Computed values

* LiRuGa2 (Fm-3m): r2SCAN avg. Im ε_inter for λ from 800 to 2500 nm 28
* SrZnGaAl2 (Imm2): r2SCAN avg. Im ε_inter for λ from 800 to 2500 nm 25
* Sr2Pd8P (Amm2): r2SCAN avg. Im ε_inter for λ from 800 to 2500 nm 36
* W4Mo5 (I4/mmm): r2SCAN avg. Im ε_inter for λ from 800 to 2500 nm 20
* VMoGaC (P63mc): r2SCAN avg. Im ε_inter for λ from 800 to 2500 nm 31
* Ni4PdPt4 (I4/mmm): r2SCAN avg. Im ε_inter for λ from 800 to 2500 nm 48
* ScV4Mn5 (P4/mmm): r2SCAN avg. Im ε_inter for λ from 800 to 2500 nm 27
* TaAlGe (F222): r2SCAN avg. Im ε_inter for λ from 800 to 2500 nm 19
* niobium monoarsenide (Cmcm): r2SCAN avg. Im ε_inter for λ from 800 to 2500 nm 37
* CaGa4Al2 (Cmcm): r2SCAN avg. Im ε_inter for λ from 800 to 2500 nm 22
* Ti2NbZn3 (P4/mmm): r2SCAN avg. Im ε_inter for λ from 800 to 2500 nm 25
* W2Ga5 (P4/mbm): r2SCAN avg. Im ε_inter for λ from 800 to 2500 nm 41
* YRhC2 (Amm2): r2SCAN avg. Im ε_inter for λ from 800 to 2500 nm 12
* ErPt2Si (Pnma): r2SCAN avg. Im ε_inter for λ from 800 to 2500 nm 23
* Y3Zr3NiTe2 (P-62m): r2SCAN avg. Im ε_inter for λ from 800 to 2500 nm 27
* CoPtSe4 (C2/m): r²SCAN+rVV10 avg. Im ε_inter for λ from 800 to 2500 nm 21
* Hf8In (I4/mmm): r2SCAN avg. Im ε_inter for λ from 800 to 2500 nm 48
* Co2Pt (Immm): r2SCAN avg. Im ε_inter for λ from 800 to 2500 nm 48
* KZn2Ge2 (I4/mmm): r2SCAN avg. Im ε_inter for λ from 800 to 2500 nm 6.2
* Y4PtPSe2 (P2/m): r2SCAN avg. Im ε_inter for λ from 800 to 2500 nm 16
* PuBr2 (P-3m1): r²SCAN+rVV10 avg. Im ε_inter for λ from 800 to 2500 nm 12
* Ti5C4N (Immm): r2SCAN avg. Im ε_inter for λ from 800 to 2500 nm 13
* Y4Mg3Ag (P4/mmm): r2SCAN avg. Im ε_inter for λ from 800 to 2500 nm 25
* CaYZn2 (P4/mmm): r2SCAN avg. Im ε_inter for λ from 800 to 2500 nm 29
* NiInZrTe3 (P21/m): r²SCAN+rVV10 avg. Im ε_inter for λ from 800 to 2500 nm 14
* SrIr4B4 (P42/n): r2SCAN avg. Im ε_inter for λ from 800 to 2500 nm 17
* Hf3TiN2 (Amm2): r2SCAN avg. Im ε_inter for λ from 800 to 2500 nm 22
* Sc2PdB6 (Pbam): r2SCAN avg. Im ε_inter for λ from 800 to 2500 nm 33
* TaAl2 (Cmcm): r2SCAN avg. Im ε_inter for λ from 800 to 2500 nm 26
* Zr5Ga2Bi (I4/mcm): r2SCAN avg. Im ε_inter for λ from 800 to 2500 nm 31
* WPd6Al (P4/mmm): r2SCAN avg. Im ε_inter for λ from 800 to 2500 nm 39
* Sc6FeGe2 (P-62m): r2SCAN avg. Im ε_inter for λ from 800 to 2500 nm 35